Calculated properties

* (1 0 0)-oriented Pd6Ca2Sb surface (C2/m), 9.5 Å thick film: PBEsol surface energy 1.24 J/m2
* (1 0 0)-oriented Y3Te2Se surface (I4/mmm), 8.4 Å thick film: r2SCAN surface energy 0.80 J/m2
* (1 0 0)-oriented IrRu3Hf4 surface (I4/mmm), 11.4 Å thick film: HSE06 (remark: doubtful: it includes the strain energy of another functional's geometry) surface energy 2.17 J/m2
* (1 1 0)-oriented NiTiHf2 surface (P4/mmm), 6.6 Å thick film: r2SCAN+rVV10 surface energy 2.08 J/m2
* LiMoOsAl (F-43m), (110) surface, 4.3 Å film: r2SCAN+SOC surface energy 2.27 J/m2
* (10-10)-oriented InRuSc surface (P-62m), 17.5 Å thick film: LDA (remark: doubtful: it includes the strain energy of another functional's geometry) surface energy 1.69 J/m2
* (1 0 0)-oriented Ag3Mg4 surface (I4/mmm), 6.6 Å thick film: HISS (remark: doubtful: it includes the strain energy of another functional's geometry) surface energy 0.97 J/m2
* Ta5Nb6Pd (Immm), (001) surface, 6.9 Å film: MACE-MPA-0 (machine-learned potential) surface energy 2.37 J/m2
* (0 1 0)-oriented ZnCd2SeTe2 surface (Cmc2_1), 7.6 Å thick film: r2SCAN surface energy 0.27 J/m2
* CaRhSiN (P4/nmm), (100) surface, 7.7 Å film: PBEsol surface energy 1.47 J/m2
* (1 0 0)-oriented Cd2Cu9Ca surface (P4/mbm), 4.1 Å thick film: LDA (remark: doubtful: it includes the strain energy of another functional's geometry) surface energy 1.92 J/m2
* (1 0 1)-oriented CoW2 surface (I4/mcm), 3.7 Å thick film: r2SCAN surface energy 3.47 J/m2
* (1 1 0)-oriented CoFe3Mn surface (Imm2), 4.0 Å thick film: mBEEF (remark: doubtful: it includes the strain energy of another functional's geometry) surface energy 1.85 J/m2
* (1 1 0)-oriented GaNiPdSc surface (F-43m), 4.3 Å thick film: PBEsol surface energy 1.33 J/m2
* (1 0 0)-oriented Ni2La2Ca surface (Cmmm), 4.1 Å thick film: HSE06 (remark: doubtful: it includes the strain energy of another functional's geometry) surface energy 0.77 J/m2
* (10-10)-oriented Zn3Au2PdZr3 surface (P-62m), 19.3 Å thick film: vdW-DF3-opt1 (remark: doubtful: it includes the strain energy of another functional's geometry) surface energy 2.00 J/m2
* (11-20)-oriented Nb2Ti2C3N surface (R-3m), 6.2 Å thick film: r2SCAN surface energy 3.26 J/m2
* (0 0 1)-oriented germanium ditelluride surface (C2/c), 17.2 Å thick film: r2SCAN surface energy 0.40 J/m2
* (11-20)-oriented Hf2CN4 surface (P-3m1), 5.3 Å thick film: SevenNet-0 (machine-learned potential) surface energy 1.23 J/m2
* Fe3RhPd2 (Cmmm), (100) surface, 7.5 Å film: r2SCAN (remark: doubtful: it includes the strain energy of another functional's geometry) surface energy 1.99 J/m2
* (1 0 1)-oriented ZnMo2Ti3 surface (P4/mmm), 9.0 Å thick film: HSE06 (remark: doubtful: it includes the strain energy of another functional's geometry) surface energy 2.34 J/m2
* NbZnGa (P4/nmm), (001) surface, 13.6 Å film: HSE06 (remark: doubtful: it includes the strain energy of another functional's geometry) surface energy 2.13 J/m2
* (0 1 0)-oriented PdSrBa2 surface (Immm), 12.1 Å thick film: PBEsol surface energy 0.41 J/m2
* (1 0 0)-oriented CuMgCa surface (P4/nmm), 8.5 Å thick film: HSE06 (remark: doubtful: it includes the strain energy of another functional's geometry) surface energy 0.70 J/m2
* Ca3Cu2O5 (Immm), (010) surface, 3.8 Å film: r2SCAN+D4 surface energy 1.43 J/m2
* (1 0 0)-oriented Ni5Mn surface (Cmmm), 7.0 Å thick film: vdW-DF2 (remark: doubtful: it includes the strain energy of another functional's geometry) surface energy 1.73 J/m2
* Ti5NbCo6 (Immm), (010) surface, 9.7 Å film: MACE-MPA-0 (machine-learned potential) surface energy 2.52 J/m2
* BaTaSe3 (P63/mmc), (10-10) surface, 18.4 Å film: MACE-MPA-0 (machine-learned potential) surface energy 0.15 J/m2
* (1 0 0)-oriented MnSrSi surface (P4/nmm), 5.9 Å thick film: HSE06 (remark: doubtful: it includes the strain energy of another functional's geometry) surface energy 1.12 J/m2
* (0 0 1)-oriented Mo2WSi6 surface (Fmmm), 13.6 Å thick film: PBEsol surface energy 2.44 J/m2
* (0 0 1)-oriented Zn5CuHf6 surface (Immm), 6.9 Å thick film: PBEsol surface energy 1.92 J/m2
* (0 0 1)-oriented cadmium sulfide surface (P4_2/mnm), 10.4 Å thick film: optB88-vdW (remark: doubtful: it includes the strain energy of another functional's geometry) surface energy 0.57 J/m2